A15 Nb3Pt [Pm-3n] | DFT-r2SCAN | compression modulus 216 GPa
Ta5CN4 [No. 38] | DFT-r2SCAN | E_f -1.14 eV/atom
LaSi2 [P6/mmm] | DFT-r2SCAN | E_f -0.67 eV/atom; vs measured: LaSi2 (I41/amd): formation enthalpy = -44.4 kcal/mol (298 K)
Ag5Nb8O24 [P222] | DFT-r2SCAN | density ρ 5.95 g/cm3 | energy above the convex hull of competing phases 31 meV atom⁻¹ | cohesive energy Ec 5.83 eV/atom | electronic DOS g(EF) 0.15 per eV per atom
AuHf2(PO4)3 [R-3c] | DFT-HSE06 | calculated smallest valence-to-conduction band separation at the same k-point 4.03 eV | calculated band-gap energy (incl. SOC) 3.71 eV
GeNF [No. 164] | a fit to the RPA's screening (on r²SCAN's bands) | inverse screening length 1.34 Å⁻¹
ScHf5Pd16Si7 [I4mm] | DFT (LDA) | calculated bandgap 0.00 eV
Cu3Ta2O8 [P-1], (001) surface | DFT-PBEsol | E_surf 0.68 J m⁻²
La2GaN2 [No. 129] | DFT-r2SCAN | calculated bandgap 0.00 eV
SrBi2O4 [C2/m] | r²SCAN+rVV10 | density ρ 7.61 g/cm3 | energy above the convex hull of competing phases -24 meV atom⁻¹ | cohesive energy Ec 4.54 eV/atom; vs measured: density = 7.392 g/cm³ (from XRD lattice parameters)
Zr2Be17(02-21) surface [No. 166] | r²SCAN+rVV10 | E_surf 3.00 J m⁻²
Li2TaO3 [No. 71] | DFT-r2SCAN | density ρ 7.38 g/cm3 | energy above the convex hull of competing phases 100 meV atom⁻¹ | cohesive energy Ec 5.84 eV/atom | electronic DOS g(EF) 0.18 per eV per atom
Ca3MgTe4O16 [No. 3] | DFT-r2SCAN | high-frequency dielectric constant ε∞ (r2SCAN) 3.32
Pd7B4 [C2/c], (111) surface | DFT-r2SCAN | work function 4.77 eV
LaSc(BO3)2(112) surface [No. 2], against: SiC | band alignment (HSE06, as a correction to r²SCAN) (remark: about 1.0 eV more on a face of like energy) | lowest carrier injection barrier from cubic-phase SiC calculated with HSE06 for the lowest-energy facet 1.20 eV
Bi2O2(SO3) [No. 1] | DFT-HSE06 | calculated bandgap 3.17 eV
Sc3AlO6 [No. 148] | r²SCAN+rVV10 | density ρ 3.92 g/cm3 | energy above the convex hull of competing phases -1 meV atom⁻¹ | cohesive energy Ec 7.13 eV/atom
Zr4V2W3Re3 [No. 166] | DFT-r2SCAN | cell volume per atom 17.6 Å³ per atom
NaLaTa2O7 [Cmc21], (010) surface | DFT-r2SCAN | E_surf 0.78 J m⁻²
CdI2-type hafnium disulfide | r²SCAN+rVV10 | density ρ 6.00 g/cm3 | energy above the convex hull of competing phases -87 meV atom⁻¹ | cohesive energy Ec 6.09 eV/atom; vs measured: density = 6.03 g/cm³ (hexagonal, theoretical density)
KBaNb5O9 [P4mm] | DFT-r2SCAN | E_f -2.71 eV/atom
Pd6Ge2Te [P-62m], (10-11) surface | DFT-r2SCAN | ΔE_ads of undissociated H2 at the r²SCAN level -0.29 eV
Sr3AlO4F [I4/mcm] | DFT-r2SCAN | total magnetic moment per atom 0.00 μB per atom
CsBiHf2S6 [No. 12] | r²SCAN+rVV10 | Wulff-shape surface energy Σγ_hkl A_hkl/ΣA_hkl 0.33 J m⁻² | area fraction of the dominant facet family in the Wulff shape 31 % | flatness of the equilibrium crystal habit 1.12 | particle elongation (Gibbs–Wulff construction) 1.35 | sphericity Ψ of the equilibrium particle shape 0.87 | formation energy ΔEf for a 5 nm crystallite -1.352 eV/atom